Computed values

(100) La3Mn2N5 surface [Immm], film thickness 3.6 Å by PBEsol+DMFT (remark: not the ground state) -> maximum dynamically screened moment of a d shell in the paramagnetic state 3.788 μB, max. d-shell μ_inst 3.921 μB
BaTi4O6 [P4/mmm], Hf substituting for Ti (4-fold site), 1 in 12 by PBEsol+DMFT -> maximum dynamically screened moment of a d shell in the paramagnetic state 0.266 μB, max. d-shell μ_inst 1.472 μB
TiPtS2Se2 [Pm] by PBEsol+DMFT -> maximum dynamically screened moment of a d shell in the paramagnetic state 0.000 μB, max. d-shell μ_inst 1.471 μB
Hf3Zr3NiSb2 [P31m] by PBEsol+DMFT -> maximum dynamically screened moment of a d shell in the paramagnetic state 0.034 μB, max. d-shell μ_inst 1.082 μB
LaCoNiAs2, (100) slab, ca. 8 Å thick, outermost lanthanum exchanged for praseodymium by PBEsol+DMFT -> maximum dynamically screened moment of a d shell in the paramagnetic state 0.462 μB, max. d-shell μ_inst 1.444 μB, quasiparticle mass renormalization 1.386
(001) Co8Al surface [I4/mmm], film thickness 3.5 Å by PBEsol+DMFT -> maximum dynamically screened moment of a d shell in the paramagnetic state 1.393 μB, max. d-shell μ_inst 1.795 μB, quasiparticle mass renormalization 5.355
VWGe4 [P4/mmm] by PBEsol+DMFT -> maximum dynamically screened moment of a d shell in the paramagnetic state 0.271 μB, max. d-shell μ_inst 1.876 μB, quasiparticle mass renormalization 1.160
Y6NiSn2 [P-62m], Pb substituting for Sn, 1 in 6 by PBEsol+DMFT -> maximum dynamically screened moment of a d shell in the paramagnetic state 0.050 μB, max. d-shell μ_inst 1.037 μB
(110) MgTaRh2 surface [P4/mmm], film thickness 4.3 Å by PBEsol+DMFT -> maximum dynamically screened moment of a d shell in the paramagnetic state 0.069 μB, max. d-shell μ_inst 1.169 μB, quasiparticle mass renormalization 1.052
Ni2ZnAl2 [P4/mbm] by PBEsol+DMFT -> maximum dynamically screened moment of a d shell in the paramagnetic state 0.021 μB, max. d-shell μ_inst 0.901 μB
(100) LaIrRhSb2 surface [P4/nmm], film thickness 4.6 Å by PBEsol+DMFT -> maximum dynamically screened moment of a d shell in the paramagnetic state 0.033 μB, max. d-shell μ_inst 1.168 μB, quasiparticle mass renormalization 1.017
Co3NiCu3 [Imm2] by PBEsol+DMFT -> maximum dynamically screened moment of a d shell in the paramagnetic state 0.901 μB, max. d-shell μ_inst 1.634 μB, quasiparticle mass renormalization 2.293
wolframite-type scandium orthoniobate, silicon replacing oxygen (Si_O) (next to 2 Nb and 1 Sc), Si doping level: 6.25% by PBEsol+DMFT -> maximum dynamically screened moment of a d shell in the paramagnetic state 0.030 μB, max. d-shell μ_inst 1.446 μB
epsilon-indium(II) selenide, nickel replacing indium (Ni_In) (site 2 of 2), site fraction 1/16 by PBEsol+DMFT -> maximum dynamically screened moment of a d shell in the paramagnetic state 0.727 μB, max. d-shell μ_inst 1.058 μB
Ti3VTe8 [R-3m], isolated sheet, number of layers: 1 by PBEsol+DMFT -> maximum dynamically screened moment of a d shell in the paramagnetic state 1.759 μB, max. d-shell μ_inst 2.418 μB, quasiparticle mass renormalization 2.424
K2H2FeOF5 [C2/c] by PBEsol+DMFT -> maximum dynamically screened moment of a d shell in the paramagnetic state 4.795 μB, max. d-shell μ_inst 4.814 μB
MgZn7O8 [R3m], nickel replacing zinc (Ni_Zn) (site 4 of 7), site fraction 1/21 by PBEsol+DMFT -> maximum dynamically screened moment of a d shell in the paramagnetic state 1.911 μB, max. d-shell μ_inst 1.936 μB
Ni5ZnP [P4/mmm], tellurium replacing phosphorus (Te_P), site fraction 1/4 by PBEsol+DMFT -> maximum dynamically screened moment of a d shell in the paramagnetic state 0.165 μB, max. d-shell μ_inst 0.980 μB
FeZn3 [I4/mmm] by PBEsol+DMFT -> maximum dynamically screened moment of a d shell in the paramagnetic state 1.217 μB, max. d-shell μ_inst 1.920 μB, quasiparticle mass renormalization 3.839
scheelite-type BaMoO4 [I41/a], Co substituting for Mo, 1 in 4 by PBEsol+DMFT -> maximum dynamically screened moment of a d shell in the paramagnetic state 0.727 μB, max. d-shell μ_inst 1.637 μB
Rh2MoO6 [P42/mnm], neutral oxygen vacancy defect (Vac_O) (site 2 of 2), calculated in a cell of 36 atoms by PBEsol+DMFT -> maximum dynamically screened moment of a d shell in the paramagnetic state 0.081 μB, max. d-shell μ_inst 1.560 μB
La2NiPtO6 [C2/m], Bi substituting for Ni, 1 in 4 by PBEsol+DMFT (remark: not the ground state) -> maximum dynamically screened moment of a d shell in the paramagnetic state 1.815 μB, max. d-shell μ_inst 1.877 μB
CaNi4O8 [R-3m] by PBEsol+DMFT -> maximum dynamically screened moment of a d shell in the paramagnetic state 1.731 μB, max. d-shell μ_inst 1.810 μB
Mn3Ga4 [R-3m], (0001) surface, 13.0 Å film by PBEsol+DMFT -> maximum dynamically screened moment of a d shell in the paramagnetic state 2.769 μB, max. d-shell μ_inst 3.105 μB
wurtzite ZnS [P63mc], Cr substituting for Zn, 25% Cr by PBEsol+DMFT -> maximum dynamically screened moment of a d shell in the paramagnetic state 3.881 μB, max. d-shell μ_inst 4.010 μB
LaMn3Ge2 [P63/mmc], (10-10) surface, 3.5 Å film by PBEsol+DMFT -> maximum dynamically screened moment of a d shell in the paramagnetic state 3.798 μB, max. d-shell μ_inst 3.887 μB
Fe5Al3 [Im-3m], gallium replacing aluminum (Ga_Al), site fraction 1/12 by PBEsol+DMFT -> maximum dynamically screened moment of a d shell in the paramagnetic state 2.133 μB, max. d-shell μ_inst 2.483 μB
CrAlF6 [R-3] by PBEsol+DMFT -> maximum dynamically screened moment of a d shell in the paramagnetic state 2.945 μB, max. d-shell μ_inst 3.025 μB
L12 Fe3Pt [Pm-3m] by PBEsol+DMFT -> maximum dynamically screened moment of a d shell in the paramagnetic state 1.926 μB, max. d-shell μ_inst 2.466 μB
HfVSi2O7 [C2], selenium replacing oxygen (Se_O) (site 1 of 4), site fraction 1/21 by PBEsol+DMFT -> maximum dynamically screened moment of a d shell in the paramagnetic state 2.945 μB, max. d-shell μ_inst 3.007 μB
(0001) Ti2Pt3Zn2 surface [R-3m], film thickness 6.6 Å by PBEsol+DMFT -> maximum dynamically screened moment of a d shell in the paramagnetic state 0.127 μB, max. d-shell μ_inst 1.598 μB, quasiparticle mass renormalization 1.105
PtFe5 [P-1] by PBEsol+DMFT -> maximum dynamically screened moment of a d shell in the paramagnetic state 2.152 μB, max. d-shell μ_inst 2.543 μB